DFT results

At the r²SCAN level, Li₂PdO₃ [C2/m, No. 12] shows a heat of formation of -1.44 eV/atom.

At the r²SCAN level, CuSbS₂ [Pnma, No. 62] shows a r2SCAN electronic dielectric constant of 12.05.

At the r²SCAN level, PbOsO3 [Fd-3m] shows a crystal density of 10.70 g/cm³, a ΔE vs. competing phases of 68 meV per atom, a crystal binding energy relative to isolated atoms of 5.02 eV/atom and an electronic density of states at the Fermi level N(E_F) of 0.47 per eV per atom.

According to r²SCAN, Ca₃P₂ [I4̄2d, No. 122] (non-spin-polarized) has a crystal density of 2.24 g/cm³ and a crystal binding energy relative to isolated atoms of 3.60 eV/atom. Measurements on Ca3P2 (tetragonal) find a density of 2.51 g/cm³ (288 K).